{"compound": "BeZnS2", "system": "(010) film, approximately 7 Å thick, {110} in cubic notation, with selenium replacing the outermost sulfur", "method": "HSEsol", "calculated minimum direct band gap [eV]": 4.092}
{"compound": "Ti5O2", "space_group": "C2/c, #15", "method": "MACE-MPA-0 (machine-learned potential)", "B0 [GPa]": 139}
{"compound": "Cu2HgGeTe4", "space_group": "Fmm2, #42", "method": "r2SCAN", "volume [Å3/atom]": 28.7}
{"compound": "FeCoPd2P2", "space_group": "P-4m2, #115", "system": "Li at the Pd position, 1 out of 8", "method": "HSE06", "substitution energy E_sub [eV]": -0.28}
{"compound": "(100) LaPd2Ga2 surface", "space_group": "P4/nmm, #129", "system": "6.6 Å thin film", "method": "r2SCAN", "electron work function [eV]": 3.75}
{"compound": "CuIn2S2Se2", "space_group": "C2, #5", "system": "Br at the Se position, 1 out of 10", "method": "PET-OMAD-S (machine-learned potential)", "substitution energy E_sub [eV]": -0.94}
{"compound": "FrCdI3", "space_group": "C2/m, #12", "method": "HISS+SOC", "effective mass of electrons [m_0]": 0.34}
{"compound": "Cd3HgSe3S", "space_group": "Amm2, #38", "method": "PBEsol+D3", "remark": "doubtful: it includes the strain energy of another functional's geometry", "formation energy per atom [eV/atom]": -0.46}
{"compound": "Ba2Zn4InGe3", "space_group": "P-4m2, #115", "system": "Cd at the In position, 1 out of 4", "method": "HSE06", "electronic density of states near the Fermi level (within about 0.4 eV) [states/eV per atom]": 0.234}
{"compound": "Ra2Sn", "space_group": "Fm-3m", "method": "PBEsol", "lowest zone-center optical phonon frequency (negative if imaginary) [cm-1]": 59.10}
{"compound": "SeO2", "space_group": "P2_12_12_1, #19", "system": "Cl at the O position (1-fold site), 1 out of 16", "method": "optB86b-vdW", "net μ_spin per cell [μB]": 1, "largest local magnetic moment (spin contribution) [μB]": 0.370}
{"compound": "In2Al2BAs5", "space_group": "R3m", "system": "(11-20) surface, 8.0 Å film", "method": "HISS", "ionization energy [eV]": 5.68}
{"compound": "Ag2TcI6", "space_group": "R-3, #148", "system": "Bi at the Tc position, 1 out of 4", "method": "r2SCAN+rVV10", "cell parameter a [Å]": 7.286, "length of lattice vector c [Å]": 19.33, "mean distance between the dopant and its 6 nearest neighbours [Å]": 3.072, "ΔV/V (per-atom volumes) [%]": 4.052}
{"compound": "(100) Hf2PdGe2 surface", "space_group": "P4/mbm, #127", "system": "13.1 Å thin film", "method": "HSE12", "calculated energy band gap [eV]": 0.00}
{"compound": "Cu2Sb2Se5", "space_group": "C2/m, #12", "method": "r2SCAN+D3(BJ)", "mean layer spacing [Å]": 8.631}
{"compound": "TlSbTeO6", "space_group": "P312, #149", "method": "EV93", "effective mass of electrons [m_0]": 0.42}
{"compound": "Ti4Co7Ge6", "space_group": "Im-3m, #229", "system": "neutral Co monovacancy (4-fold site), 34-atom supercell", "method": "r2SCAN", "remark": "doubtful: the average over energy may be far from the value at the Fermi level itself, and can even change the other way", "electronic density of states near the Fermi level (within about 0.4 eV) [states/eV per atom]": 0.617}
{"compound": "WNi2Si3", "space_group": "Pmc2_1, #26", "method": "optPBE-vdW", "volume [Å3/atom]": 13.3}
{"compound": "Rb2ZrBr6", "system": "(111) film, about 12 Å thick (on the ordered crystal's own axes), with Cs for the outermost Rb", "method": "r2SCAN", "electron affinity χ [eV]": 3.23}
{"compound": "(010) IrSb2 surface", "space_group": "P2_1/c, #14", "system": "13.1 Å thin film", "method": "r2SCAN", "ionization energy [eV]": 4.81}
{"compound": "TaAlB", "space_group": "Cmcm", "method": "v2-sregTM", "electronic density of states near the Fermi level (within about 0.2 eV) [states/eV per atom]": 0.330}
{"compound": "Nb4Mo", "space_group": "I4/m", "system": "(110) surface, 20.6 Å film", "method": "optB86b-vdW", "electronic density of states near the Fermi level (within about 0.2 eV) [states/eV per atom]": 1.124}
{"compound": "(110) UCo surface", "space_group": "I2_13, #199", "system": "4.4 Å thin film", "method": "PBEsol", "largest local magnetic moment (spin contribution) [μB]": 0.943}
{"compound": "Mn4PSbAs2", "space_group": "Cm, #8", "method": "PBEsol+DMFT", "calculated energy band gap [eV]": 0.00}
{"compound": "InGaB2As2P2", "space_group": "P1, #1", "method": "r2SCAN", "remark": "doubtful: it includes the strain energy of another functional's geometry", "formation energy referenced to the Cm phases of InGaB2As4 and InGaB2P4 [meV per atom]": 13.18}
{"compound": "Li3NbO4", "space_group": "Pmn2_1, #31", "system": "neutral Li on the Nb site, 32-atom supercell", "method": "PBEsol", "net μ_spin per cell [μB]": 4, "largest local magnetic moment (spin contribution) [μB]": 1.154}
{"compound": "ScHfCu", "system": "(100) film, ~8 Å thick", "method": "PBEsol", "electron work function [eV]": 3.53}
{"compound": "Cr4Ru8Be3Sn", "space_group": "Pm-3m, #221", "method": "r2SCAN", "magnetic moment per atom [Bohr magnetons per atom]": 0.20}
{"compound": "(100) Ir3Rh surface", "space_group": "I4/mmm, #139", "system": "7.6 Å thin film", "method": "PBEsol", "electronic density of states near the Fermi level (within about 0.2 eV) [states/eV per atom]": 1.537}
{"compound": "Hf2Ir", "space_group": "I4/mmm, #139", "method": "r2SCAN", "formation energy per atom [eV/atom]": -0.74}
{"compound": "gamma′-Fe3NiN", "method": "PET-OMat-S (machine-learned potential)", "G_VRH [GPa]": 42.40, "VRH Young's modulus [GPa]": 114.6, "elastic stiffness constant C11 [GPa]": 215.7, "elastic stiffness constant C12 [GPa]": 85.28, "elastic stiffness constant C44 [GPa]": 31.56, "Voigt-Reuss-Hill Poisson ratio ν_VRH": 0.352}
{"compound": "ZrNi2Al5", "space_group": "C2/m", "system": "Sc substituting for Zr, 1 in 4", "method": "OFR2", "remark": "doubtful: it includes the strain energy of another functional's geometry", "substitution energy E_sub [eV]": 0.42}